4H-SiC, B-H pair (B$_\text{C}$–H$_\text{i}$), 4H polytype, charge 0, Cs symmetry, local vibrational mode: the 2nd highest of 2, a bend or wag of H across its bond to B / r2SCAN meta-GGA / harmonic wavenumber: 1550 cm-1 / harmonic wavenumber (D in place of the defect's H): 1128 cm-1
OH-terminated amorphous SiO$_2$ (4.1 OH nm⁻²), reaction [C4H12NSi]* + Ru(cymene)(chd) → [C4H12NSi]Ru(cymene)* + chd (Ru(cymene)(chd) = (1,3-cyclohexadiene)(p-cymene)ruthenium) at a full inhibitor layer of bis(dimethylamino)dimethylsilane (bound by SiMe2(NMe2)2 + H* → SiC4H12N* + C2H7N; 2.1 per nm²), 1.45 nm² cell, gas at 10 Pa / transition-state theory on rev-vdW-DF2//r2SCAN+rVV10 (remark: not checked against measurements; no saddle was found; one patch of a glass that a learned potential made; the products lie above the transition state; the slab has a lower form; with estimated vibrations) / log10 of the reaction probability per collision (250 °C): -28.5
Si(110) capped by a monolayer of H, one on each topmost Si, etch step (*Si)SiF3 + F(g) → *Si• + SiF4(g) (F• breaking the last Si-Si back bond; once the site has reacted with 2 HF), 1.25 nm² cell / rev-vdW-DF2//r2SCAN+rVV10 (remark: r2SCAN+rVV10 missed its lab check on barriers; no saddle was found; semilocal DFT tends to lower or remove radicals' barriers) / overall barrier (largest rise from any state to a later one, desorption included): 0.20 eV
amorphous InGaZnO$_4$ with a low mass density of 5.24 g cm⁻³, O atom (neighbours Ga at 1.80 Å (which has 4 O), Zn at 1.92 Å (4 O), In at 2.16 Å (5 O); 3.18 Å from the defect) at an O vacancy holding one H (charge +1; as H on metal; the missing O was bonded to 2 In, 1 Ga and 1 Zn; nearest metals Ga at 1.8 Å, Zn at 2.0 Å, In at 2.5 Å, In at 3.1 Å and In at 3.7 Å) / r2SCAN meta-GGA (remark: not checked against measurements; a learned potential made the glass; without the cell's charged background, about 0.2 eV higher per unit of positive charge; with the core hole its sign may differ) / initial-state O 1s binding-energy shift (relative to its element's mean in the defect-free film): -0.81 eV / initial-state O 1s binding-energy shift (relative to the same atom without the defect): -0.63 eV
reaction Rh(acac)(CO)* → Rh(acac)* + CO* on Al/Rh-terminated RhAl(110), acac: acetylacetonate / harmonic transition-state theory on RPBE//rev-vdW-DF2 (remark: an earlier saddle may be higher) / log10 of the forward rate constant in s⁻¹ (200 °C): 4.7 / log10 of the forward rate constant in s⁻¹ (300 °C): 6.1 / log10 of the forward rate constant in s⁻¹ (400 °C): 7.0 / log10 of the backward rate constant in s⁻¹ (300 °C, per site at unit coverages): 8.3
CsCl-type TiRu, r2SCAN structure / PBEsol + Boltzmann transport with a constant mean free path (remark: the same calculation in r2SCAN missed its lab check) / ordinary weak-field Hall coefficient at 295 K (negative if electron-like): 1.98 ×10⁻¹⁰ m³/C
wurtzite CoO(0001) with 5.7 bridging OH per nm² (a model of native cobalt oxide), tricarbonyl(trimethylenemethane)ruthenium adsorbed on a full inhibitor layer of acetic acid (bound by AcOH + OH* → C2H3O2* + H2O; 5.7 per nm²), less one molecule per cell,, 1.40 nm² cell / r2SCAN+rVV10 (remark: not checked against measurements) / molecular adsorption energy (negative if bound): -0.72 eV
Cu$_2$O(100) with a bridging OH density of 5.6 nm⁻², as a model of the native oxide on Cu, reaction Ru(tmm)(CO)3 → Ru(tmm)(CO)2* + CO (Ru(tmm)(CO)3 = tricarbonyl(trimethylenemethane)ruthenium), 1.43 nm² cell / rev-vdW-DF2//r2SCAN+rVV10 (remark: r2SCAN+rVV10 missed its lab check on barriers; the saddle may be that of another motion) / activation barrier (from the adsorbed state): 1.48 eV / transition-state energy (relative to the separated reactants): 0.92 eV